DFT-HSE06 predicts that KNaTiO3 in C2/c (remark: without LO-TO splitting) has a highest optical phonon frequency at Γ of 820 cm-1.
DFT-r2SCAN gives Li1 Na1 O4 W1 in Cmcm, no. 63 (remark: without LO-TO splitting) a highest optical phonon frequency at Γ of 946 cm-1.
DFT-HSE06 gives Ag1 Li1 Te2 in Pnma, no. 62 a calculated band gap of 1.3 eV.
DFT-r2SCAN predicts that I2 K1 Na1 O6 in R3, no. 146 has a mass density of 4.02 g/cm^3, a ΔE vs. competing phases of 18 meV/atom and a cohesive energy E_c of 3.11 eV per atom.
a calculation of effective masses (r²SCAN on HSE06's structure, without spin-orbit coupling) predicts that layered perovskite strontium orthotitanate has a largest principal effective mass of holes of 2.71 m0, a VB1–VB2 splitting at the VBM of 0.20 eV, a minimum energy separation to the next conduction band for states near the CBM of 0.78 eV and a smallest energy separation to the next band among states near the valence band maximum of 0.12 eV.
linear response in r²SCAN predicts that YScS2 in R-3m has a λ_e-ph of 0.78.
r²SCAN+rVV10 gives O5 Po2 Rb2 in I-4m2, no. 119 a net magnetic moment μ of 0.0 μB/atom.
rev-vdW-DF2 predicts that Au1 I3 La4 O4 in Amm2, no. 38 has an average volume per atom of 24 Å^3/atom.
DFT-r2SCAN gives Ir4 Mo3 Sn8 in P-3m1, no. 164 a CIELAB a* − b* of 1.
a learned potential, at 300 K with vibrations, on a structure that the potential relaxed and DFT didn't gives Os1 Sb1 V14 in Pm-3m, no. 221 a vibrationally corrected equilibrium volume at 300 K (machine learning interatomic potential) of 14.06 Å^3/atom.
PET-OMAD, harmonic (on a structure that the potential relaxed and DFT didn't) predicts that As1 Bi1 K2 Sr2 in P4mm, no. 99 (element: Sr) has a lowest zone-center optical phonon frequency (MLIP, imaginary shown as negative) of 19 cm-1, a highest Γ-point phonon frequency without LO-TO splitting (machine-learning potential) of 145 cm-1, a minimum phonon frequency over cell-doubling q-points with a machine-learned interatomic potential (negative values denote imaginary frequencies) of -38 cm-1, a frequency of the most unstable phonon mode with a machine-learned interatomic potential (negative, or 0 if all modes are stable) of -38 cm-1 and a maximum phonon frequency (machine-learning potential) of 162 cm-1.
DFT-r2SCAN predicts that β-Mn-type Mo3Al2C has an rms Fermi velocity of 2.07 10⁵ m/s.
DFT-HSE06 gives S1 Se2 in P3m1, no. 156 a calculated band gap of 0.8 eV.
r²SCAN, averaged at 300 K predicts that B3 Be1 Li1 O8 Sr2 in P21/c, no. 14 has an average effective mass of holes of 16.84 m0.
When LiTaO3 (R3c) is measured, the smallest direct gap is 4.9 eV (298 K). DFT-HSE06 predicts that ferroelectric lithium tantalate in R3c, no. 161 has a calculated direct band gap of 5.41 eV.
DFT-r2SCAN gives Nb1 O6 Sb1 Ti1 in C2, no. 5 (gap: G0W0, wavelength: 589, thickness: 500) a calculated Kane energy parameter of the lowest vertical band-to-band transition of 0.47 eV.